With r2SCAN on a learned potential's paths, we obtain for B migration by the vacancy mechanism in Nb2RuB2 (P4/mnc) (path: the easiest that leads in all three directions) a migration barrier in all three directions of 4.58 eV.
With r2SCAN on a learned potential's paths, we obtain for Pd migration by the vacancy mechanism in ScMg2Pd5 (I4/mmm) (path: the easiest that leads in all three directions) a migration barrier in all three directions of 3.23 eV.
Calculations on F migration by the vacancy mechanism in Ba4Mg(CN2)4F2 (P21/c) (charge: -1, path: the easiest that leads in all three directions) with r2SCAN on a learned potential's paths yield a migration barrier in all three directions of 3.27 eV.
With r2SCAN on a learned potential's paths, we obtain for vacancy-mediated Y self-diffusion in tetragonal YC₂ (No. 139) (path: the easiest that leads in all three directions) a migration barrier in all three directions of 3.96 eV.
With r2SCAN+rVV10 on a learned potential's paths, we obtain for Se diffusing interstitially in orthorhombic SnSe (No. 62) (path: the easiest that leads in all three directions) a migration barrier in all three directions of 0.45 eV.
With r2SCAN on a learned potential's paths, we obtain for vacancy-mediated Y self-diffusion in Y₅InGe₂ (No. 140) (path: the easiest that leads in all three directions) a migration barrier in all three directions of 1.31 eV.
Calculations on In diffusing interstitially in Sc₂CuIn₈ (No. 123) (path: the easiest that leads in all three directions) with r2SCAN on a learned potential's paths yield a migration barrier in all three directions of 1.39 eV.
With r2SCAN on a learned potential's paths, we obtain for vacancy-mediated Ca self-diffusion in Ca₁₂MgAg₅ (No. 71) (path: the easiest that leads in all three directions) a migration barrier in all three directions of 0.47 eV.
Calculations on Ca diffusing interstitially in Ca₃SiO (No. 74) (ion charge: 2, path: the easiest that leads in all three directions) with r2SCAN on a learned potential's paths yield a migration barrier in all three directions of 0.30 eV.
With r2SCAN on a learned potential's paths, we obtain for vacancy-mediated Al self-diffusion in D022 TaAl₃ (path: the easiest that leads in all three directions) a migration barrier in all three directions of 1.39 eV.
With r2SCAN on a learned potential's paths, we obtain for Sr migration by the vacancy mechanism in Sr2Nb2O7 (Cmc21) (charge: 2, path: the easiest that leads in all three directions) a migration barrier in all three directions of 3.16 eV.
With r2SCAN on a learned potential's paths, we obtain for O migration by the interstitial mechanism in Sr2Nb5O9 (P4/mmm) (path: the easiest that leads in all three directions) a migration barrier in all three directions of 2.33 eV.
With r2SCAN+rVV10 on a learned potential's paths, we obtain for vacancy-mediated Sc self-diffusion in Sc₃Sb₂Te (No. 71) (path: the easiest that leads in all three directions) a migration barrier in all three directions of 2.17 eV.
Calculations on Zn diffusing interstitially in TaZn₂ (No. 194) (path: the easiest that leads in all three directions) with r2SCAN on a learned potential's paths yield a migration barrier in all three directions of 0.83 eV.
Calculations on vacancy-mediated O self-diffusion in Ca₂ZrO₄ (No. 55) (ion charge: -2, path: the easiest that leads in all three directions) with r2SCAN on a learned potential's paths yield a migration barrier in all three directions of 1.28 eV.
With r2SCAN on a learned potential's paths, we obtain for vacancy-mediated S self-diffusion in V₅S₈ (No. 12) (ion charge: -2, path: the easiest that leads in all three directions) a migration barrier in all three directions of 2.13 eV.
Calculations on vacancy-mediated Sr self-diffusion in SrSnO₃ (No. 74) (ion charge: 2, path: the easiest that leads in all three directions) with r2SCAN on a learned potential's paths yield a migration barrier in all three directions of 3.72 eV.
Calculations on vacancy-mediated Ba self-diffusion in Ba₃AlGe₂ (No. 62) (path: the easiest that leads in all three directions) with r2SCAN on a learned potential's paths yield a migration barrier in all three directions of 0.77 eV.
Calculations on vacancy-mediated Mg self-diffusion in Mg₂Mo₃O₈ (No. 186) (ion charge: 2, path: the easiest that leads in all three directions) with r2SCAN+U on a learned potential's paths yield a migration barrier in all three directions of 2.34 eV.
With r2SCAN+rVV10 on a learned potential's paths, we obtain for vacancy-mediated Te self-diffusion in 1T-TiTe₂ (path: the easiest that leads in all three directions) a migration barrier in all three directions of 2.61 eV.
Calculations on O migration by the vacancy mechanism in Y6WO12 (R-3) (charge: -2, path: the easiest that leads in all three directions) with r2SCAN on a learned potential's paths yield a migration barrier in all three directions of 1.08 eV.
With r2SCAN+U on a learned potential's paths, we obtain for vacancy-mediated La self-diffusion in orthorhombic LaTiO₃ (ion charge: 3, path: the easiest that leads in all three directions) a migration barrier in all three directions of 2.81 eV.
With r2SCAN+rVV10 on a learned potential's paths, we obtain for vacancy-mediated Se self-diffusion in rhombohedral Bi₂Se₃ (ion charge: -2, path: the easiest that leads in all three directions) a migration barrier in all three directions of 1.52 eV.
With r2SCAN on a learned potential's paths, we obtain for Co migration by the interstitial mechanism in orthorhombic MnCoSi (Pnma) (path: the easiest that leads in all three directions) a migration barrier in all three directions of 0.99 eV.
Calculations on Co migration by the interstitial mechanism in hcp Co (P63/mmc) (path: the easiest that leads in all three directions) with r2SCAN on a learned potential's paths yield a migration barrier in all three directions of 0.35 eV.
Calculations on vacancy-mediated N self-diffusion in MoN (No. 194) (path: the easiest that leads in all three directions) with r2SCAN on a learned potential's paths yield a migration barrier in all three directions of 3.83 eV.
With r2SCAN on a learned potential's paths, we obtain for S diffusing interstitially in BiScS₃ (No. 161) (path: the easiest that leads in all three directions) a migration barrier in all three directions of 0.53 eV.
Calculations on Si diffusing interstitially in Y₂AlSi₂ (No. 71) (path: the easiest that leads in all three directions) with r2SCAN on a learned potential's paths yield a migration barrier in all three directions of 1.66 eV.
Calculations on Sr migration by the interstitial mechanism in SrBi2O6 (P-31m) (charge: 2, path: the easiest that leads in all three directions) with r2SCAN on a learned potential's paths yield a migration barrier in all three directions of 2.67 eV.
Calculations on Na diffusing interstitially in Na₂SeO₃ (No. 14) (ion charge: 1, path: the easiest that leads in all three directions) with r2SCAN on a learned potential's paths yield a migration barrier in all three directions of 0.52 eV.
Calculations on S migration by the interstitial mechanism in CdGaSbS (R3m) (path: the easiest that leads in all three directions) with r2SCAN+rVV10 on a learned potential's paths yield a migration barrier in all three directions of 0.88 eV.
Calculations on Al diffusing interstitially in ordered Ga₀.₅Al₀.₅N (No. 156) (ion charge: 3, path: the easiest that leads in all three directions) with r2SCAN on a learned potential's paths yield a migration barrier in all three directions of 1.77 eV.